{"compound": "cubic antiperovskite Ni3CuN", "system": "(111) facet", "method": "r²SCAN", "electron work function [eV]": 5.35}
{"compound": "zincblende gallium nitride", "space_group": "F-43m", "method": "HSE06", "calculated direct band gap [eV]": 3.00, "experimental value": "band gap = 3.3 eV (zincblende, 0 K)"}
{"compound": "Ba2PbUO6", "space_group": "Fm-3m", "method": "r²SCAN+rVV10", "calculated energy band gap [eV]": 1.15}
{"compound": "Ta3Tc", "space_group": "P4/mmm", "system": "(101) surface", "method": "r²SCAN", "surface formation energy [J/m^2]": 3.14}
{"compound": "ScZr2Sb", "space_group": "P4_2/mmc", "method": "r²SCAN+rVV10", "cell volume per atom [Å³ per atom]": 22.0}
{"compound": "MgMnF5", "space_group": "P-1", "method": "HSE06", "calculated direct band gap [eV]": 3.99}
{"compound": "strontium hexagallate magnetoplumbite", "method": "r²SCAN", "E_form [eV atom⁻¹]": -2.17}
{"compound": "HgSb2", "space_group": "I4_122", "system": "(411) facet", "method": "r²SCAN+rVV10", "surface formation energy [J/m^2]": 0.39}
{"compound": "Ba7CdAl16O32", "space_group": "P1", "system": "treated as non-magnetic", "method": "r²SCAN0", "E_form [eV atom⁻¹]": -3.29}
{"compound": "CaLa4Si3O13", "space_group": "P6_3", "method": "r²SCAN+U, at the ground state's structure", "Ce(III) 5d level depth below EC (est.) [eV]": 0.81}
{"compound": "CuAs2O6", "space_group": "C2/m", "method": "r²SCAN+U+rVV10", "cell volume per atom [Å³ per atom]": 9.8}
{"compound": "Sr9Sn3N2", "space_group": "P-3m1", "method": "r²SCAN+rVV10", "B0 [GPa]": 36}
{"compound": "CdBe4Te5", "space_group": "I-4m2", "method": "r²SCAN+rVV10", "density ρ [g/cc]": 5.31, "decomposition energy ΔEd (compound minus competing phases) [meV atom⁻¹]": 34, "cohesive energy [eV atom⁻¹]": 3.38}
{"compound": "Ga4SiO8", "space_group": "C2/m", "method": "r²SCAN", "B0 [GPa]": 186}
{"compound": "KZnSb", "space_group": "P63/mmc", "method": "QSGW with the vertex", "Eg (QSGW with vertex corrections) [eV]": 1.62, "lowest direct QP bandgap (QSGW incl. vertex correction) [eV]": 1.62}
{"compound": "BaBi2O4", "space_group": "C2/c", "system": "(10-1) facet", "method": "r²SCAN", "surface formation energy [J/m^2]": 0.20}